{"compound": "TaVIr2", "space_group": "I4mm", "method": "DFT-r2SCAN", "remark": "doubtful", "energy difference ΔE with respect to the P4/mmm arrangement having 0% dissimilar-atom pairs [meV per atom]": 10.87}